Calculated properties

DFT-LDA run on CrTe3Se8 (P-3m1) (remark: doubtful: it includes the strain energy of another functional's geometry) finished: formation energy = -0.08 eV per atom
r²SCAN+rVV10 run on C₁₆H₈Te₃ (P2₁2₁2₁, no. 19) finished: formation energy = 0.19 eV per atom
DFT (PBEsol) run on Ga₃La₂PdRh₂ (Amm2, no. 38) finished: formation energy = -0.81 eV per atom
DFT (PBEsol) run on AgCd₂InSe₄ (Cm, no. 8) finished: formation energy = -0.44 eV per atom
HSE06 hybrid DFT run on Ba2SrCdTe4 (P2/m) finished: formation energy = -1.54 eV per atom
PET-OMat-S (machine-learned potential) run on Ca6CTeCl6 (P4/mmm) finished: formation energy = -1.81 eV per atom
LAK run on C₂Ge₃Pb (P3m1, no. 156) (remark: doubtful: it includes the strain energy of another functional's geometry) finished: formation energy = 0.84 eV per atom
DFT-LDA run on Cu₄Ge₂S₃Se₃ (Pmm2, no. 25), ordered Pmm2 structure with 56% unlike-atom pairs (remark: doubtful: it includes the strain energy of another functional's geometry) finished: formation energy = -0.32 eV per atom